Simulation summary

Calculations on InAsO₄ (space group #63) (with the lattice vectors of InVO₄) with HSE06 hybrid DFT yield a computed minimum direct band gap of 3.578 eV. With B3PW91, we obtain for K2GeBr4 (space group C2/m) a computed minimum direct band gap of 3.802 eV. Calculations on Cu₂CdGeSe₂S₂ (space group #1) with M06 yield a computed minimum direct band gap of 1.957 eV. Calculations on Tl₂SeSO₅ (space group #1) (with the lattice vectors of Cs₂SeSO₅) with DD-r²SCANH yield a computed minimum direct band gap of 6.304 eV.